Compound	Symmetry	System	Theory	Remark	Result
unpassivated θ-TaN(0001), Ta-terminated	-	ordered monolayer of the carboxylic acid C19H38O2 (R-COOH → RCOO* + ½ H2, R = octadecyl), molecules packed at 4.48 per nm², 1 to a cell	r²SCAN+rVV10 on rev-vdW-DF2 geometries	this kind of calculation missed its lab check; such changes were mostly too negative; a carboxylate has bent over, and binds through its carbon too	change in work function on coating -2.54 eV
lone Cr adatom on stepped Rh(111) at the B step (triangular microfacet)	-	-	RPBE	the same calculation in r2SCAN+rVV10 missed its lab check on metal adatoms	adsorption energy at the step's foot, from the free atom (negative if bound) -3.349 eV
tetragonal strontium titanium oxide	-	$\mathrm{Pt_{Ti}}$ center, spin-polarized, total moment 1 μB at charge state +1 and 0 μB at charge state 0	DD-r²SCAN	depends on the cell's size; may include a distortion of the host itself; such values missed their lab check	emission width at 0 K (electron capture at charge +1) 0.55 eV
GaF$_3$(01$\bar{1}$2) surface at a six-coordinate site	-	reaction Ga* + 3 F* + 2 Ga(NMe2)3(g) → Ga vacancy + 3 GaF(NMe2)2(g) at a top Ga atom (originally bonded to 6 F), A = 2.01 nm² per surface cell	RPBE//r²SCAN+rVV10	r2SCAN+rVV10 missed its lab check on which materials etch	overall reaction energy per atom removed 1.21 eV
wurtzite GaN	P63mc	Cd on Ga's site next to a vacancy of N, charge +1, spin 1/2, about Cs symmetry, nucleus: Ga with 4 N at 1.93 to 1.99 Å, 5.16 Å from the atom with the most spin	HSE06	this charge is never the stable one	quadrupole coupling eQVzz/h of ⁶⁹Ga 14.2 MHz; field-gradient asymmetry η 0.56; net spin on the atom (in its Voronoi cell) 0.004 electrons; net s spin on the atom (in its PAW sphere) 0.001 electrons; net p spin on the atom (in its PAW sphere) 0.002 electrons; net d spin on the atom (in its PAW sphere) 0.001 electrons
the reaction Ir(CH2CHCH2)(CO)3* → Ir(CH2CHCH2)(CO)2* + CO* on Ir(100)	-	-	harmonic transition-state theory on optB88-vdW//rev-vdW-DF2	the same calculation in rev-vdW-DF2 missed its lab check on barriers; it probably has a faster way to split	log10 of the forward rate constant in s⁻¹ (200 °C) 12.4; log10 of the forward rate constant in s⁻¹ (300 °C) 12.5; log10 of the forward rate constant in s⁻¹ (400 °C) 12.6; log10 of the backward rate constant in s⁻¹ (300 °C, per site at unit coverages) 7.3; log10 of the reaction probability per collision from the gas (300 °C) 0.0
adsorbate-free Ru(0001)	-	band of the antisymmetric Ru-B stretch of B bonded to three Ru (the lower in wavenumber of 2 such; one mode per cell) at the reacting site after the step BH3 → BH2* + H*, A$_{cell}$ = 1.0 nm²	rev-vdW-DF2	not checked against measurements; the product may have lower forms	infrared intensity (per cell, field normal to the surface) 0.4 km/mol
atomic H adsorbed on Al-terminated RuAl(100) precovered with 14.9 H per nm²	-	1.07 nm² cell	optB88-vdW//rev-vdW-DF2	the same calculation in rev-vdW-DF2 missed its lab check on clean surfaces	formation energy (against H2(g)) -0.24 eV; change in adsorption energy from the clean surface (positive if weaker) 0.00 eV
MeOH adsorbed on bare diamond(100), with symmetric dimers (2×1)	-	undissociated, 0.99 molecules/nm²	r²SCAN+rVV10	a lower magnetic state wasn't used; at best metastable, as a reacted form is lower in r2SCAN+rVV10	deformation energy of the surface 0.01 eV; deformation energy of the adsorbate 0.00 eV; interaction energy of the deformed adsorbate and surface -0.40 eV; nonlocal dispersion term of the adsorption energy -0.20 eV; zero-point energy change on adsorption 0.03 eV; highest harmonic wavenumber of the adsorbate 3777 cm-1
2×1 reconstruction of clean Si$_{0.5}$Ge$_{0.5}$(001)	-	band of the wag of SiH2 bonded to C and Si (mixed with the Si-C stretch of CH3 bonded to Si; rock of CH3 bonded to Si; one mode per cell) at the reacting site after the step SiH3CH3(g) → SiH2CH3* + H* (at the two atoms of one dimer (bare Si and bare Si)), A$_{cell}$ = 2.5 nm²	PBEsol	not checked against measurements; the product may have lower forms	infrared intensity (per cell, field normal to the surface) 11 km/mol
amorphous HfO$_2$ with 5.0 HBr nm⁻² adsorbed on the clean surface	-	reaction HBr(g) → HBr(surface, split or whole), A = 1.20 nm² per surface cell	RPBE//r²SCAN+rVV10	not checked against measurements; a rebuilt layer, which a real surface needn't reach; one patch of a glass that a learned potential made	mean reaction energy (from zero up to this coverage) -0.90 eV; mean reaction energy (from 2.5 per nm² up to this coverage) -0.62 eV
alpha-quartz silicon dioxide	-	nearest-neighbor $\mathrm{Mg_{Si}}$–$\mathrm{Li_{i}}$ pair, spin-polarized, total moment 2 μB at charge state +1 and 1 μB at charge state 0	DD-r²SCAN	the spin is unsure; from an extrapolated curve; such barriers missed their lab check, and real ones can be far lower	classical capture barrier from the configuration-coordinate curves (hole capture at charge 0) 0.42 eV
purple gold (AuAl$_2$)	#225	freestanding NW (wire axis ∥ [110], D = 0.77 nm), 11 atoms per unit cell, composition Al$_7$Au$_4$, T = 300 K, transport along the wire axis	PBEsol on rescaled r²SCAN geometries	not checked against measurements	ballistic conductance (Fermi level shifted by -0.2 eV) 4.28 G₀; ballistic conductance (Fermi level shifted by -0.1 eV) 4.68 G₀; ballistic conductance (Fermi level shifted by +0.1 eV) 4.86 G₀; ballistic conductance (Fermi level shifted by +0.2 eV) 6.41 G₀
elemental silicon (Si)	-	nearest-neighbor $\mathrm{Al_{Si}}$–$\mathrm{In_{Si}}$ pair, spin-polarized, total moment 0 μB at charge state 0 and 1 μB at charge state -1	HSE06	from an extrapolated curve; such barriers missed their lab check, and real ones can be far lower	classical capture barrier from the configuration-coordinate curves (electron capture at charge 0) 0.05 eV
a-In–Ga–Zn–O with cation ratio In:Ga:Zn = 1:3:2	-	Zn atom (bonded to 4 O; 3.65 Å from the defect) at an O vacancy (charge +2; the missing O was bonded to 3 Ga; nearest metals Ga at 1.9 Å, Ga at 2.1 Å, Ga at 2.4 Å, Ga at 3.3 Å and Ga at 3.3 Å)	r²SCAN	such values missed their lab check; a learned potential made the glass; includes a lasting rearrangement of the glass	quadrupole coupling C_Q of ⁶⁷Zn 19.7 MHz; field-gradient asymmetry η 0.52
adsorbate-free Cu(111)	-	N atom (bonded to 2 C and As; one of 2 alike) of intact adsorbed As(NMe2)3, coverage 1.14 × 10¹⁴ cm⁻²	r²SCAN on r²SCAN+rVV10 geometries	-	Bader charge of N (ground state) -1.28 e; range of the initial-state N 1s shifts over the like atoms (highest less lowest) 0.06 eV